DFT results

When Sr3Ga2O5I2 (I4/mmm) is calculated with r2SCAN+rVV10, the ΔE<sub>f</sub> is -2.4 eV/atom.